First-principles data

Within HSE06, TaNiCo₄ in F4̄3m (in the TaIrCo₄ lattice) is found to have a computed band-gap energy of 0.00 eV.

Within PBEsol, ScCoC in P4₂/mmc (AFM stacking of FM (001) layers) is found to have a DOS within ~0.4 eV of EF of 0.664 states/eV per atom and a relative energy (reference: run with ferromagnetic initial moments) of 2.49 meV per Co atom.

Within LDA, C₆H₈B₂O₄ in P1̄ (under biaxial strain of +2.4% in the (010) plane) (remark: doubtful) is found to have a hole conductivity effective mass (directional harmonic mean) of 1.774 m₀.

Within r²SCAN, Li₂Co₂TeO₆ in C2/m is found to have a computed Eg sampled on the k-grid (possibly larger than the full-zone gap, set to 0 when less than 0.1 eV) of 0.00 eV.